DFT results

Calculations on Rb<sub>2</sub>ZnCl<sub>2</sub>Br<sub>2</sub> [I4/mmm, tetragonal] with optPBE-vdW (remark: without LO-TO splitting) yield a highest Γ-point phonon frequency of 189 cm⁻¹.